formula	symmetry	system	theory	principal ¹³C hyperfine value (smallest in size) [MHz]	principal ¹³C hyperfine value (middle in size) [MHz]	principal ¹³C hyperfine value (largest in size) [MHz]	core-polarization part of the isotropic ¹³C hyperfine coupling [MHz]
4H-SiC	P63mc	vacancy of C, 4H polytype, charge +1, spin 1/2, on the quasi-cubic site of C, about Cs symmetry, nucleus: C with 4 Si at 1.86 to 1.89 Å, 4.87 Å from the atom with the most spin, mean of 4 alike	HSE06	15.5	15.8	23.7	-2.22